DFT results

* amorphous Ga-Zn oxide (Ga:Zn = 5:1), O atom (bonded to 2 Ga and 1 Zn; 3.20 Å from the defect) (the lower in coupling of 2 such) at an O vacancy (charge 0; the missing O was bonded to 2 Ga and 1 Zn; nearest metals Zn at 1.6 Å, Ga at 1.7 Å, Ga at 1.7 Å, Ga at 3.2 Å and Ga at 3.7 Å): LAK on r²SCAN geometries (remark: such values missed their lab check; a learned potential made the glass) C_Q(¹⁷O) -5.59 MHz
* dimerized Ge(100) (2×1) with a monolayer of H, one on each dimer atom, C atom (in C4H12NSi; bonded to 3 H and C; one of 2 alike) of the adsorbed product of the step Ge-H* + SiH2(NEt2)2 → Ge-SiH2(NEt2)* + HNEt2, coverage 0.78 per nm²: PBEsol ΔSCF on r²SCAN+rVV10 geometries (remark: not checked against measurements; the product may have lower forms) C 1s XPS binding-energy shift relative to C bonded to 3 H and C in gaseous bis(diethylamino)silane (BDEAS) -0.74 eV
* Rh(111) + 12.1 O/nm² (adsorbed on the bare surface), 0.75 nm² cell: r²SCAN+rVV10 (remark: a rebuilt layer, which a real surface needn't reach; r2SCAN+rVV10's magnetism here may be an artefact) broken backbonds per supercell 3
* bare GaN (10-10) substrate, Cl atom (bonded to Ta) of intact adsorbed TaCl5, coverage 1.01 per nm²: r²SCAN ΔSCF on r²SCAN+rVV10 geometries (remark: its lab check passed, but had no case like this; partly dissociated, with a bond stretched by over 18%) Cl 2p3/2 core-level binding energy (CLBE, from the surface's pre-adsorption vacuum level, aligned to one measured peak) 203.29 eV
* AlN(0001) with 75% F coverage relative to the top-layer Al sites, F atom (bonded to Al of the surface) of reacted CF2 (split into C (on Al and N) and 2 × F (on Al)), coverage 1.00 per nm²: PBEsol ΔSCF on r²SCAN+rVV10 geometries (remark: its lab check passed, but had no case like this; the slab has an unscreened polarization field; the slab's own field lowers the top's lines by roughly 0.55 eV against the substrate's; other products may be lower) F 1s core-level binding energy (CLBE, from the surface's pre-adsorption vacuum level, aligned to one measured peak) 690.60 eV
* gas-phase ligand exchange MoCp2Cl2 + AlH3 → MoHCpCl2 + AlH2Cp: PBE0-D3(BJ)//ωB97X-D3(BJ) (remark: not checked against measurements) TS enthalpy at 298 K relative to separated reactants (singlet pathway, step 1 of 2) 67.3 kJ mol⁻¹
* cassiterite (SnO2), Sb_Sn-Zn_Sn complex, in its lowest form at each charge: DD-r²SCAN (remark: not checked against measurements) relaxation volume of the defect with charge +1, electron chemical potential at the VBM -0.5 Å^3, relaxation volume (charge state +1, electron reservoir at the CBM) 8.1 Å^3
* TaSi2 [P6_222, hexagonal], freestanding 1.07-nm-diameter nanowire oriented along the [2-1-10] direction, 30 atoms per repeat, as Ta10Si20, 300 K, current along the wire, by projection on atomic spheres: r2SCAN (remark: partly reconstructed from the ideal cut; magnetic here, unlike the bulk, perhaps spuriously; functionals differ widely on its moments) relative contribution of under-coordinated atoms to the ballistic conductance 83.0 %
* the gas-phase protolysis TaI5 + CH3CH2OH → Ta(CH3CH2O)I4 + HI: PW6B95-D3(BJ)//ωB97X-D3(BJ) (remark: the same calculation in ωB97M-V missed its lab check on activation energies) enthalpic barrier at 298 K from infinitely separated reactants along the singlet reaction path -7.3 kJ mol⁻¹
* volume diffusion of tungsten in ruthenium: r2SCAN (remark: this method missed its lab check) activation enthalpy of diffusion, including any defect formation enthalpy 5.27 eV
* CaMgSi2O6 glass, reaction Ca-O + HF → Ca-F + H-O of one molecule with one Ca-O bond, at one 2.36 Å bond picked as typical, with the attacked Ca bonded to 6 O, and the leaving O to 1 Si, 1 Mg and 1 Ca at angles of 104° and 129° to the bond: r²SCAN+rVV10 (remark: a learned potential made the glass; other bonds change too) zero-point energy correction to the pre-reaction complex energy (relative to the free gas and the empty glass) 0.05 eV
* Nb2N [P-31m], Ca migration by the vacancy mechanism, on Nb's site, paired with a vacancy of Nb, rich limits set by the pure elements or spontaneous vacancies, ignoring other compounds: r2SCAN (remark: this method missed its lab check; diffusion in real samples may be far faster) Q with thermal equilibrium vacancies (Nb-rich limit) 6.16 eV, Q with thermal equilibrium vacancies (N-rich limit) 4.59 eV